First-principles data

Compound; Space group; System; Functional; Remark; Result
tetragonal ZrO2:Sc,V (P42/nmc, 6.25% Sc and 6.25% V relative to all cations); -; stress-free, Zr28Sc2V2O64 SQS supercell, one configuration; r²SCAN+rVV10; not checked against measurements; calculated bandgap (counting any defect levels) 2.8 eV
organosilicate glass (SiCOH) with one methyl group to each Si (modelled as Si22C22O33H66); -; one H2 molecule, at one cell's bottleneck, centred 1.74 Å from the nearest atom of the undisturbed glass, closest contact H to H 2.20 Å, at the transition state; r²SCAN+rVV10; the glass is a bond-switching model; "Bader charge q_mol of the molecule 0.00 e; internuclear distance of the molecule's bond 0.743 Å; maximum atomic displacement of the glass 1.01 Å; strain energy E_strain of the host glass 0.06 eV"
amorphous oxide of In and Ga in the atomic ratio 3:1; -; "In atom (bonded to 5 O; to 6 O without the defect; 2.49 Å from the defect) at an O vacancy (charge +2; the missing O was bonded to 4 In; nearest metals In at 2.3 Å, In at 2.3 Å, In at 2.5 Å, In at 3.0 Å and In at 3.2 Å)"; HSE06 on r²SCAN geometries; "such values missed their lab check, which had only other elements; a learned potential made the glass; includes a lasting rearrangement of the glass"; nuclear quadrupole interaction constant C_Q(¹¹⁵In) 139 MHz
tungsten; Im-3m; C at an interstitial site, energetically preferred site, C with 6 neighboring W; r2SCAN; -; "q_Bader(C) -1.65 e; C Bader volume 8.7 Å³"
amorphous In-Ga-Zn oxide (In:Ga:Zn = 1:3:6); -; "Zn atom (bonded to 4 O; 3.70 Å from the defect) at an O vacancy holding two H (charge +2; as one H on metal and a hydroxyl; the missing O was bonded to 1 Ga and 3 Zn; nearest metals Ga at 1.7 Å, Zn at 2.0 Å, Zn at 2.1 Å, Zn at 2.4 Å and Ga at 3.3 Å)"; HSE06 on r²SCAN geometries; "such values missed their lab check; a learned potential made the glass; includes a lasting rearrangement of the glass"; zinc-67 quadrupolar coupling C_Q -19.0 MHz
gaseous AsFCl⁻; -; singlet, anion of: chlorofluoroarsenic; ωB97X-D3(BJ); -; "Hirshfeld charge q(As) -0.33 e; Hirshfeld charge q(F) -0.31 e; Hirshfeld charge q(Cl) -0.36 e"
Br adsorbed on clean Ir(111), coverage 11.8 nm⁻²; -; reaction Br(g) → Br(surface), 0.76 nm² supercell; r²SCAN+rVV10; "this method missed its lab check; a rebuilt layer, which a real surface needn't reach"; mean ΔE_rxn from zero up to this coverage -2.46 eV
dried amorphous SiO2 substrate with exposed, strained silicon sites and 1.4 × 10¹⁴ free OH groups per cm²; -; "C atom (bonded to 3 H and N; one of 2 alike) of intact adsorbed HNMe2, adsorbed at an areal density of 0.69/nm²"; HSE06 ΔSCF on r²SCAN+rVV10 geometries; "not checked against measurements; one small patch, and a learned potential made the glass; the surface is metastable, as it has a lower form"; core-level C 1s binding-energy shift (relative to C bonded to 3 H and N in gaseous HNMe2) 1.17 eV
OH-terminated α-Al2O3(0001) with a bridging-OH coverage of 15.3 per nm²; -; reaction O-H* + InMe3 → O-InMe2* + CH4 (first ligand exchange), 1.37 nm² supercell; RPBE//r²SCAN+rVV10; r2SCAN+rVV10 missed its lab check on barriers; "transition-state energy relative to the adsorbed state 1.23 eV; apparent barrier referenced to separated reactants 1.26 eV; reverse activation barrier measured from the adsorbed final state 1.75 eV"
single-layer MoS2; -; one impact of a neutral 35 eV Ar atom, incident along the normal, aimed at a point 0.1 Å from the middle of the widest gap between the top atoms, on a line that passes 1.73 Å from S at the top and 1.87 Å from S at the top, slab at 0 K; r²SCAN molecular dynamics; one trajectory, not a mean; "minimum over time of the distance from the projectile to the nearest Mo atom 1.98 Å; minimum over time of the distance from the projectile to the nearest S atom 1.94 Å; max. recoil energy (target S atoms) 2.13 eV; max. recoil energy (target Mo atoms) 1.86 eV"
4H-SiC; P63mc; Te on C's site, 4H polytype, quasi-cubic (k) C site, charge +2; r2SCAN; -; "Te–Si interatomic distance (3 closest Si neighbours) 2.34 Å; radial force constant k_r between Te and each of its 3 nearest Si neighbours 14.8 eV/Å²; distance between Te and its 4th closest Si neighbour 2.38 Å; k_stretch(Te–Si) for the 4th nearest Si 11.9 eV/Å²"
product complex of the gas-phase protolysis Mo(CH2CHCH2)Cp(CO)2 + HI → MoCpI(CO)2 + CH3CHCH2; -; S = 0; PBE0-D3(BJ)//ωB97X-D3(BJ); not checked against measurements; enthalpy relative to the separated reactants at 298 K -91.1 kJ mol⁻¹
aqueous oxidation of the Si-H bond of Si(NH2)3-H (a cluster model of hydrogen-rich nitride or polysilazane) by HO2⁻; -; microsolvated by 3 additional H2O, c(etchant) = 1 mol/L, oxidation in multiple steps; LC-ωPBE-D3(BJ)/SMD//B3LYP-D4; this method missed its lab check; "Gibbs energy change ΔG for forming the prereaction complex from the separated reactants at 25 °C 15.4 kJ mol⁻¹; G_rel of the 1st TS (forming Si–O bond, 25 °C, zero at separated reactants) 41.1 kJ mol⁻¹; G_rel of the intermediate (adduct, 25 °C, separated reactants as reference) 24.9 kJ mol⁻¹; Gibbs free energy of TS2 (H–O formation, Si–H and O–O cleavage, H transfer) relative to the separated reactants at 25 °C 89.1 kJ mol⁻¹; Gibbs free energy of the product complex relative to the separated reactants at 25 °C -437.2 kJ mol⁻¹"
bare Si(100), with buckled dimers (p(2×2)); -; "surface Si atom (bonded to 3 Si, and to Cl of the adsorbate; 0.4 Å below the adsorbate-free surface's top heavy atom) beside intact adsorbed Si2Cl6, coverage 0.85 per nm²"; r²SCAN+rVV10; at best metastable, as a reacted form is lower; "lower end of the Si–Si bond-length range 2.35 Å; d_max(Si–Si) 2.40 Å; Si–Cl bond length to the adsorbate 2.24 Å"
clean (111) facet of Cu; -; inhibitor layer of thiophene (bound by thiophene → C4H3S* + ½ H2), surface cell area 1.48 nm²; r²SCAN+rVV10; "this method missed its lab check on layers' densities and losses; the full layer is unfavourable at 200 °C and 100 Pa"; "coverage-dependent reaction energy per added molecule (4 to 4.7 molecules per nm²) 0.09 eV; coverage-dependent reaction energy per added molecule (4.7 to 5.4 molecules per nm²) 1.25 eV"
clean (111) facet of Pt; -; tricarbonyl(cycloheptatriene)molybdenum adsorbed, surface cell area 1.07 nm²; r²SCAN+rVV10; "a lower, reacted state exists; crowded by its periodic images; its electronic state is in doubt; the adsorbed molecule has a nearly broken bond"; "minimum interatomic distance between Mo of the adsorbed molecule and Pt of the substrate surface 2.39 Å; minimum interatomic distance between C of the adsorbed molecule and Pt of the substrate surface 2.05 Å; maximum relative elongation of the molecule's Mo–C bonds on adsorption 102 %; net Bader charge on the adsorbed molecule 0.31 e"